Computed values

At the DFT-r2SCAN level, hafnium tetrafluoride (HfF₄) (space group Pnma) shows a mass per unit volume of 6.82 g cm⁻³, a decomposition energy (negative if stable) of 48 meV/atom and an E_coh of 6.00 eV per atom. When HfF4 (C2/c) is measured, the density is 7.1 g/cm³ and the cohesive energy is 5.97 eV per atom (heats of formation). According to r2SCAN+U, CrMn₂Cl₆ (space group Pnnm) has a mass per unit volume of 3.04 g cm⁻³. At the DFT-r2SCAN level, magnesium metagermanate ilmenite shows a mass per unit volume of 4.96 g cm⁻³ and an E_coh of 5.16 eV per atom. Measurements on MgGeO3 (R-3) find a density of 4.97 g/cm³ (ilmenite). At the r2SCAN+rVV10 level, ordered Cs₀.₅Rb₀.₅Au (space group P4/mmm) shows a mass per unit volume of 7.34 g cm⁻³ and an E_coh of 2.59 eV per atom. According to rev-vdW-DF2, Tl₃LiCl₆ (space group Fm3̄m) has a mass per unit volume of 5.25 g cm⁻³ and a decomposition energy (negative if stable) of 17 meV/atom. At the r2SCAN+U level, orthorhombic bismuth manganite shows a mass per unit volume of 8.50 g cm⁻³. As measured, BiMnO3 (perovskite) has a density of 8.43 g/cm³ (from unit-cell volume). At the DFT-r2SCAN level, Fe2VGe (space group Fm-3m) shows a mass per unit volume of 8.22 g cm⁻³, a decomposition energy (negative if stable) of 57 meV/atom, an E_coh of 4.61 eV per atom and a D(EF) of 0.34 per eV per atom. At the r2SCAN+U level, Ni₂Cs₇Cl₁₁ (space group C2/m) shows a mass per unit volume of 3.63 g cm⁻³. At the r2SCAN+U level, Ni₃F₁₀ (space group P1̄) shows a mass per unit volume of 4.05 g cm⁻³, a decomposition energy (negative if stable) of 49 meV/atom and a D(EF) of 0.23 per eV per atom. According to DFT-PBE, CoHf₂ (space group Fddd) (spin polarization neglected) has a mass per unit volume of 12.77 g cm⁻³, an E_coh of 6.23 eV per atom and a D(EF) of 1.21 per eV per atom. According to r2SCAN+rVV10, Cs2SiP2 (space group Ibam) has a mass per unit volume of 3.65 g cm⁻³, a decomposition energy (negative if stable) of -110 meV/atom and an E_coh of 3.34 eV per atom. At the DFT-r2SCAN level, MnLi₂Se₂Cl (space group P3̄m1) shows a mass per unit volume of 3.95 g cm⁻³, a decomposition energy (negative if stable) of 14 meV/atom, an E_coh of 3.48 eV per atom and a D(EF) of 0.20 per eV per atom. At the DFT-r2SCAN level, K₂RbCsO₂ (space group Pmn2₁) shows a mass per unit volume of 4.01 g cm⁻³, a decomposition energy (negative if stable) of 28 meV/atom and an E_coh of 2.57 eV per atom. At the r2SCAN+D4 level, diarsenic tetraiodide (As₂I₄) (space group P1̄) shows a mass per unit volume of 4.62 g cm⁻³ and a decomposition energy (negative if stable) of 10 meV/atom. According to DFT-PBE, Ni₂BaSi₄ (space group I4/mmm) has a mass per unit volume of 4.44 g cm⁻³, a decomposition energy (negative if stable) of 142 meV/atom, an E_coh of 4.54 eV per atom and a D(EF) of 0.52 per eV per atom. According to r2SCAN+rVV10, PbBaTl₂Te₄ (space group I4̄2m) has a mass per unit volume of 7.60 g cm⁻³, a decomposition energy (negative if stable) of 91 meV/atom, an E_coh of 3.21 eV per atom and a D(EF) of 0.41 per eV per atom. At the DFT-r2SCAN level, SnLi₄O₄ (space group C2/m) shows a mass per unit volume of 3.59 g cm⁻³, a decomposition energy (negative if stable) of -3 meV/atom and an E_coh of 4.37 eV per atom. At the DFT-r2SCAN level, vacancy-ordered double perovskite cesium titanium bromide shows a mass per unit volume of 4.15 g cm⁻³, a decomposition energy (negative if stable) of -81 meV/atom and an E_coh of 3.32 eV per atom. According to r2SCAN+U, CoCs₂O₃ (space group Cmce) has a mass per unit volume of 4.76 g cm⁻³. At the DFT-r2SCAN level, Zn₃CuLa (space group Cmcm) shows a mass per unit volume of 7.06 g cm⁻³, an E_coh of 2.75 eV per atom and a D(EF) of 0.666 per eV per atom. At the DFT-PBE level, cobalt monoboride (CoB) (space group Cmcm) (spin polarization neglected) shows a mass per unit volume of 7.42 g cm⁻³, an E_coh of 6.01 eV per atom and a D(EF) of 0.35 per eV per atom. Measurements on CoB (Pnma) find a density of 7.25 g/cm³ (single crystal, 291 K, specific gravity). According to DFT-PBEsol, Al₃Cu₂AsSe₄ (space group I4̄m2) has a mass per unit volume of 4.61 g cm⁻³. According to rev-vdW-DF2, vacancy-ordered double perovskite rubidium hexabromostannate (space group Fm3̄m) has a mass per unit volume of 4.24 g cm⁻³ and a decomposition energy (negative if stable) of -83 meV/atom. According to r2SCAN+rVV10, Hg2GeTe4 (space group I-4) has a mass per unit volume of 7.17 g cm⁻³, a decomposition energy (negative if stable) of -17 meV/atom and an E_coh of 2.35 eV per atom.